Simulation summary

Task: estimate the PBEsol result for ordered In0.5Ga0.5S (Pmn21).
Answer: transverse speed of sound in a polycrystal 2.295 km/s and elastic Debye temperature 272.5 K

Task: estimate the r2SCAN result for In3AlP3Sb (Amm2).
Answer: transverse speed of sound in a polycrystal 2.710 km/s and elastic Debye temperature 301.3 K